Calculated properties

When titanium nitride (P63/mmc, hexagonal) (+2% uniaxial strain along [11-20]) is calculated with CHGNet 0.3.0 (machine-learned potential), the E_strain is 2.421 meV per atom and the σ (uniaxial, tension positive) is 4.088 GPa. We ran DFT-PBE on Li3Pb (Fm-3m) and found that its lowest Γ-point phonon frequency excluding acoustic modes (imaginary reported as negative) is 191.1 cm⁻¹. When In2Al3As5 (R3m, rhombohedral) is calculated with PET-OMat-S (machine-learned potential), the ΔE_f is -0.4 eV per atom. When Al2ScInN4 (R3m, rhombohedral) is calculated with DFT-PBE, the ΔE_f is -0.9 eV per atom. We ran DFT-r2SCAN on AgCu2Al3 (P2/m, monoclinic) and found that its cell parameter a is 4.491 Å, its lattice parameter b is 2.821 Å, its unit-cell parameter c is 6.755 Å, its mass density is 6.130 g/cc, its average distance from each atom to its closest neighbor is 2.610 Å and its β (conventional cell) is 90.16 degrees. When CoSnS3 (R3c) (spins ferromagnetic) is calculated with DFT (LDA), the calculated band-gap energy is 0.0 eV. We ran SevenNet-l3i5 (machine-learned potential) on monoclinic hafnia (+3% uniaxial strain along [100]) and found that its E_strain is 7.526 meV per atom and its σ (uniaxial, tension positive) is 7.088 GPa. We ran Stillinger-Weber (force field) on Cd7S6Se (R3m) and found that its elastic constant C44 is 37.25 GPa. We ran DFT-PBE on ScSn2BiO6 (Imm2, orthorhombic) (remark: doubtful: the gap is so narrow that the bands may be inverted) and found that its hole effective mass (harmonic mean over directions) is 0.920 mₑ. When RuCoSi4 (R-3m, rhombohedral) (at 5 GPa) is calculated with DFT-PBEsol, the volume is 13 Å3/atom. We ran PBE+D3(BJ) on InGaPAs (Pmm2, orthorhombic) (-0.5% biaxial strain in the (100) plane) and found that its E_strain is 0.511 meV per atom and its avg. in-plane stress (+ = tension) is -0.675 GPa. When Cd4Hg2SeTe5 (P3m1, trigonal) (+2.4% biaxial strain in the (0001) plane, other dimensions held) is calculated with DFT-PBEsol, the calculated band-gap energy is 0.0 eV.